At the ωB97M(2)//PBE0-D3(BJ) level, the gas-phase reaction SnH2Br2 → SnH2Br + Br shows a bond strength as the dissociation enthalpy at T = 298 K of 327.4 kJ/mol.
At the CCSD(T)//ωB97X-D3(BJ) level, gas-phase C2F3⁺ production via e⁻ + C3F6 → C2F3⁺ + CF3 + 2e⁻ (parent molecule: hexafluoropropene) (remark: a ground state's spin is unsure) shows a 0 K thermochemical threshold energy of 14.83 eV.
According to ωB97M-V/SMD//B3LYP-D4 with no outer waters, the dication [Co(C2H3N3)(H2O)5]²⁺ in water (octahedral, quartet, ligand bound by 1 ring N, protonated at ring N; ligand, in any protonation state: 1,2,4-triazole) has an E(HOMO) of -10.487 eV, a lowest unoccupied molecular orbital (LUMO) energy (state may be diffuse) of 0.414 eV, an implicit solvation energy of -867.8 kJ/mol and a magnitude of the dipole moment with the center of mass as origin of 9.71 D.
At the rev-vdW-DF2 level, Au_6 cluster on uncovered β-Si3N4(0001) (unreacted on the surface) (remark: the same calculation in r2SCAN+rVV10 missed its lab check; the surface is metastable, as it has a lower form; the flat form isn't level) shows an energy of the heaped or upright form less the flat-lying form of -0.17 eV.
According to r2SCAN+rVV10, HfCp(NMe2)3 adsorbed on bare Ir(111) (coverage 0.98 per nm², intact) has an adsorption-induced deformation energy of the surface of 1.03 eV, an adsorbate deformation energy of 1.99 eV, an adsorbate-surface interaction energy E_int at the adsorbed geometry of -6.16 eV and a nonlocal dispersion contribution to the adsorption energy of -1.64 eV.
According to HSE06-D3(BJ)//r2SCAN+rVV10, the etch step (*Si)3SiCl + MeOH(g) → (*Si)3Si(OCH3) + HCl(g) (MeOH replacing Cl) on slab of Si(111) whose top-layer atoms are each capped with one Cl (1.15 nm² slab model) (remark: its k-points omit Γ, so the gap may be too wide) has a slab LUMO energy vs. vacuum after reaction, with any gas-phase product removed of -4.32 eV.
According to r2SCAN+rVV10 on rev-vdW-DF2 geometries, an ordered monolayer of the aminosilane C10H17NSi (O-H* + R-SiMe2(NMe2) → O-SiMe2R* + HNMe2, R = phenyl) on α-quartz SiO2(0001) with 9.7 geminal silanols per nm² (remark: not checked against measurements; a small difference, which magnifies errors; at one density or more, includes a rearrangement of the surface) has an energy change per molecule added on taking the packing density from 2.44 to 3.25 per nm² (negative if energy is released) of 1.3 eV.
According to optB86b-vdW on r2SCAN geometries, Co diffusing by the vacancy mechanism in tetragonal tungsten disilicide [I4/mmm] (on the W sublattice, in a pair with one W vacancy) (remark: the same calculation in r2SCAN missed its lab check; may not be converged with the cell's size; an upper bound) has a Q at fixed vacancy concentration of 5.93 eV.
At the r2SCAN-D4/SMD//B3LYP-D4 with no outer waters level, the aqueous half-reaction [TeOF5]⁻ + 2 H⁺ + 2 e⁻ ⇌ [TeF5]⁻ + H2O (remark: the same calculation in ωB97M-V/SMD missed its lab check; the method's mean absolute error on like measurements is 0.26 V) shows an E°_red (vs. SHE) of 1.22 V.
According to r2SCAN with HSE06 band edges, a Pd-on-Cu substitution in cubic dicopper oxide [Pn-3m] (chemical potentials referenced to the elemental phases) (remark: not checked against measurements) has a ΔH_f (E_F = E_VBM + E_g/2) of 0.51 eV and a lowest-formation-energy charge state at midgap of 0.00 e.
According to r2SCAN on HSE06 geometries, a substitutional B atom next to a vacancy in germanium (at the measured lattice, charge 0, spin 1/2, about Cs symmetry, nucleus: Ge with 4 Ge at 2.45 to 2.46 Å, 6.26 Å from the atom with the most spin, mean of 2 alike) (remark: sensitive to the k-mesh) has a site spin magnetisation (Voronoi-cell integration) of 0.020 electrons.
At the r²SCAN level, interstitial Ti in ceria (CeO2) [Fm-3m] shows a QTAIM charge of the Ti atom with the defect in the +4 charge state of 2.19 e and a QTAIM charge of the Ti atom with the defect in the +2 charge state of 1.78 e.
According to LDA on r2SCAN+rVV10 geometries, a free-standing (101) film of 8 cation layers cut from polar orthorhombic (Pca21) HfO2 (polar axis c, with 1 HCl taken up on each face per 36 Å² cell) (remark: not checked against measurements; it may have no barrier to the lower form; sensitive to the arrangement of H; only metastable) has a vacuum level difference between the polar faces (positive minus negative) of -2.05 eV.
At the RPBE on rescaled rev-vdW-DF2 geometries level, Si in place of one Al atom 2.1 Å below the Al/Ru-terminated RuAl(110) surface (remark: the same calculation in rev-vdW-DF2 missed its lab check on pure metals) shows a substitution energy E_sub (Si on the Al site, elemental solid reference states) of -0.35 eV and a segregation energy ΔE_seg referenced to a like site 4.2 Å beneath the surface (negative values favour this site) of 0.01 eV.
According to RPBE//rev-vdW-DF2, the O adatom on Ru(10-15) at an initial EtCp coverage of 1.8 nm⁻² (lateral cell area: 1.69 nm²) (remark: the same calculation in rev-vdW-DF2 missed its lab check on clean surfaces; the clean surface's cell may differ in width) has a ΔΔE_ads vs. clean surface (positive = weaker binding) of -0.05 eV.
According to r²SCAN, Cu [Fm-3m] (in shear on (110) along [001], other stresses relaxed) (remark: past the first instability in r2SCAN) has a shear component of the Cauchy stress at an imposed shear strain of 21% of 15.3 GPa, a shear component of the Cauchy stress at an imposed shear strain of 24.5% of 16.3 GPa, a shear component of the Cauchy stress at an imposed shear strain of 26.4% of 16.4 GPa, a shear component of the Cauchy stress at an imposed shear strain of 28% of 16.2 GPa, a shear component of the Cauchy stress at an imposed shear strain of 29.8% of 15.8 GPa and a shear component of the Cauchy stress at an imposed shear strain of 31.5% of 15.1 GPa.
According to ωB97M-V/SMD//B3LYP-D4 with no outer waters, aqueous [In(C9H6NO)(H2O)4]²⁺ (octahedral, singlet, ligand bound by 1 phenolic O and 1 ring N; ligand, in any protonation state: 8-hydroxyquinolinate) (remark: a structure keeps a stray imaginary mode) has an intrinsic atomic orbital (IAO) charge of the In atom of 1.66 e, an intrinsic atomic orbital charge on the 8-hydroxyquinolinate ligand of -0.40 e, a mean q_IAO per H₂O ligand of 0.19 e and a charge of the most positive hydrogen atom in the intrinsic atomic orbital basis of 0.447 e.
At the r2SCAN ΔSCF on r2SCAN+rVV10 geometries level, a surface O atom (bonded to H and Zn, and to In of the adsorbate; donating an H bond to O; 0.6 Å above the adsorbate-free surface's top heavy atom) beside the adsorbed product of the step O-InMe2* + H2O → O-InMe(OH)* + CH4 (earlier: InMe3 binds at O-H and loses Me as CH4) on hydroxylated wurtzite ZnO(0001), with 5.6 bridging OH per nm² (coverage 0.92 per nm²) (remark: its lab check passed, but had no case like this; the slab has an unscreened polarization field; the slab's own field lowers the top's lines by roughly 0.2 eV against the substrate's; the product may have lower forms) shows an O 1s BE (vs. E_vac of the adsorbate-free surface, one-point calibration to experiment) of 534.53 eV, an O 1s BE shift from the substrate signal of 1.26 eV and an initial-state part of BE(O 1s) − BE(substrate O 1s) of 0.25 eV.
At the ωB97M-V/SMD//B3LYP-D4 level, the intermediate in the aqueous cleavage of the Si-O bond of Si(CH(CH3)2)(OH)2-OSiH3 (a cluster model of a low-k film or a silane's monolayer) by acid hydrolysis with H3O⁺ (3 further explicit waters, etchant at 1 mol/L, associative path; at this point: adduct) shows a Si-O Wiberg bond order (bond to the leaving group) of 0.45, a partial charge on the central Si from IAO population analysis of 1.77 e and a leaving O atom charge (IAO) of -0.86 e.
According to r²SCAN, an H atom (of a hydroxyl; nearest O at 1.024 and 1.54 Å; its O has Zn at 1.97 Å (which has 3 O), In at 2.15 Å (6 O), In at 2.35 Å (5 O)) at an O vacancy holding two H (charge +2; as one H on metal and a hydroxyl; the missing O was bonded to 1 In, 1 Ga and 2 Zn; nearest metals Zn at 1.7 Å, Ga at 2.0 Å, Zn at 2.1 Å, In at 3.0 Å and Ga at 3.4 Å) in amorphous 3:1:2 indium-gallium-zinc oxide (remark: such values missed their lab check, which had only other elements; a learned potential made the glass; includes a lasting rearrangement of the glass) has a C_Q (e²qQ/h) of ²H of 0.140 MHz and a η (EFG) of 0.06.
According to r2SCAN+rVV10, Zn-doped tetragonal (P42/nmc) Hf0.5Zr0.5O2 with Zn on 3.12% of cation sites and compensating vacancies on 1.56% of O sites (Zr16Hf15ZnO63 SQS supercell, one configuration, matched to the polar phase's (001) plane at 0% biaxial strain, own lowest-energy orientation) has an effective coordination number around Zn of 3.6, a mean bond length around Zn of 1.963 Å, an effective coordination number around Hf of 6.3, a mean bond length around Hf of 2.124 Å, an effective coordination number around Zr of 6.5 and a mean bond length around Zr of 2.146 Å.
At the rev-vdW-DF2 level, a single Si-on-Co antisite defect 1.9 Å under the CoSi2(110) surface with Co/Si termination (remark: this method missed its lab check on pure metals; metastable, as a structure with a displaced host atom lies lower) shows a substitution energy of Si for Co relative to solid Si and ferromagnetic bulk Co of 1.78 eV and a segregation energy ΔE_seg referenced to a like site 3.8 Å beneath the surface (negative values favour this site) of -0.20 eV.
At the PBE0-D3(BJ) level, the gas-phase reaction SiCl2(OiPr)2 → SiCl2(OiPr) + OiPr shows a reactant Si-O distance to the leaving group of 1.604 Å, a total Wiberg-Mayer bond index to the leaving ligand of 0.82, a relaxed force constant of the bond that breaks of 542 N/m, a net Bader charge on the leaving group in the reactant of -0.79 e and a D_e to unrelaxed fragments of 501 kJ/mol.
At the scalar-relativistic r2SCAN level, the Cl–Os pair (neutral atoms, isolated) (in the lowest electronic state located) shows a highest occupied molecular orbital energy at a separation of 1.3 Å of -4.46 eV, a highest occupied molecular orbital energy at a separation of 1.4 Å of -4.56 eV, a highest occupied molecular orbital energy at a separation of 1.5 Å of -5.12 eV, a highest occupied molecular orbital energy at a separation of 1.6 Å of -5.27 eV, a highest occupied molecular orbital energy at a separation of 1.8 Å of -5.04 eV and a highest occupied molecular orbital energy at a separation of 2 Å of -5.04 eV.